Q: What does r2SCAN+rVV10 give for the Co2MnSi(110)/tetragonal BaTiO3(110) interface?
A: The minimum interfacial distance is 1.87 Å and the potential step due to the interface dipole is 1.05 eV.

Q: What does r2SCAN+rVV10 give for I4/m Nb5Se4(100) on F-43m CdSe(110)?
A: The minimum interfacial distance is 2.69 Å and the potential step due to the interface dipole is -0.44 eV.

Task: estimate the r2SCAN+rVV10 result for I41/amd Mo2N(100) on Fm-3m BaF2(111).
Answer: minimum interfacial distance 2.28 Å and potential step due to the interface dipole 1.71 eV

Task: estimate the r2SCAN+rVV10 result for P4/mmm MnPd(101) on Cmc21 Mg2PN3(100).
Answer: minimum interfacial distance 2.08 Å and potential step due to the interface dipole 2.15 eV

Task: estimate the r2SCAN+rVV10 result for the SmRh(110)/Gd2Ti2O7(110) interface.
Answer: minimum interfacial distance 2.25 Å and potential step due to the interface dipole 0.35 eV

Q: What does r2SCAN+rVV10 give for the TmIn3(100)/In2O3(100) interface?
A: The minimum interfacial distance is 2.03 Å and the potential step due to the interface dipole is -1.45 eV.

Q: What does r2SCAN+rVV10 give for the Mo(111)/Ba2Bi2O5(10-1) interface?
A: The minimum interfacial distance is 1.88 Å and the potential step due to the interface dipole is 2.20 eV.

Task: estimate the r2SCAN+rVV10 result for the Ga(001)/SrO(100) interface.
Answer: minimum interfacial distance 2.02 Å and potential step due to the interface dipole 2.78 eV

Task: estimate the r2SCAN+rVV10 result for the Ti3AlC(110)/AlInN2(100) [wurtzite (11-20)] interface.
Answer: minimum interfacial distance 1.92 Å and potential step due to the interface dipole 0.49 eV

Q: What does r2SCAN+rVV10 give for P4/mmm TiAlN2(001) [rock salt (100)] on P21/c As2S3(010)?
A: The minimum interfacial distance is 2.29 Å and the potential step due to the interface dipole is -3.35 eV.

Task: estimate the r2SCAN+rVV10 result for Pmmn Cu3Al(021) on P-6m2 InSe(0001).
Answer: minimum interfacial distance 2.56 Å and potential step due to the interface dipole 0.26 eV

Q: What does r2SCAN+rVV10 give for the TiTc(100)/Sr3Ti2O7(001) interface?
A: The minimum interfacial distance is 2.06 Å and the potential step due to the interface dipole is 2.62 eV.

Task: estimate the r2SCAN+rVV10 result for the TiC(100)/PrOBr(001) interface.
Answer: minimum interfacial distance 3.34 Å and potential step due to the interface dipole 0.21 eV

Q: What does r2SCAN+rVV10 give for the LaCd(100)/Cu2HgSiTe4(001) interface?
A: The minimum interfacial distance is 3.00 Å and the potential step due to the interface dipole is -1.77 eV.

Task: estimate the r2SCAN+rVV10 result for the AlB2-type YSi2(10-11)/ZnO(11-20) interface.
Answer: minimum interfacial distance 1.73 Å and potential step due to the interface dipole -0.44 eV

Task: estimate the r2SCAN+rVV10 result for Fm-3m Co(100) on I-4 ZnAl2Se4(100).
Answer: minimum interfacial distance 2.31 Å and potential step due to the interface dipole -1.50 eV